Ag3PSe4 (No. 31), -1.5% (001) biaxial strain by PET-OMat-S+D3(BJ) (machine-learned potential) -> energy relative to the unstrained cell 2.433 meV/atom, mean in-plane stress, positive in tension -1.088 GPa
In3GaPAs3 (Cm), +2% biaxial strain in the (001) plane, other dimensions held by BEEF-vdW -> energy relative to the unstrained cell 7.581 meV/atom, mean in-plane stress, positive in tension 2.139 GPa
karelianite (V2O3), +1% (11-20) biaxial strain by MACE-MPA-0 (machine-learned potential) -> energy relative to the unstrained cell 1.565 meV/atom, mean in-plane stress, positive in tension 2.379 GPa
Ga3In3PAs5 (No. 146), uniaxially strained by -1% along [0001] by MACE-MPA-0 (machine-learned potential) -> energy relative to the unstrained cell 0.875 meV/atom, uniaxial stress, positive in tension -1.063 GPa
Cd5S4Se (No. 87), uniaxially strained by -2% along [001] by vdW-DF-C09 -> energy relative to the unstrained cell 3.709 meV/atom, uniaxial stress, positive in tension -2.996 GPa
wurtzite-derived beta-GaCuO2, -0.8% (010) biaxial strain by DFT-r2SCAN -> energy relative to the unstrained cell 0.580 meV/atom, mean in-plane stress, positive in tension -0.927 GPa
Ti2SnPtS8 (P3m1), -0.8% biaxial strain in the (0001) plane by rev-vdW-DF2 -> energy relative to the unstrained cell 1.380 meV/atom, mean in-plane stress, positive in tension -1.370 GPa
PdPbI6 (R-3m), +1.5% biaxial strain in the (0001) plane by r²SCAN-L -> energy relative to the unstrained cell 0.706 meV/atom, mean in-plane stress, positive in tension 0.206 GPa
Hg4Mg3Se2Te5 (No. 160), uniaxially strained by -0.8% along [0001] by DFT-r2SCAN -> energy relative to the unstrained cell 0.347 meV/atom, uniaxial stress, positive in tension -0.418 GPa
WK4O5 (No. 79), +1% (110) biaxial strain by Hartree-Fock (remark: doubtful: the cells may differ in a second way, such as a distortion that only some of them made, so their differences needn't come from the stated change) -> energy relative to the unstrained cell -1.503 meV/atom, mean in-plane stress, positive in tension -0.347 GPa
D019 InTi3, uniaxially strained by +1% along [1-100] by SevenNet-l3i5 (machine-learned potential) -> energy relative to the unstrained cell 0.256 meV/atom, uniaxial stress, positive in tension 0.466 GPa
Al4Pd2CaSrSi2 (No. 5), ε_biax = +2.4% in the (100) plane, all other strains zero by PET-OMat-S (machine-learned potential) -> energy relative to the unstrained cell 12.32 meV/atom, mean in-plane stress, positive in tension 4.035 GPa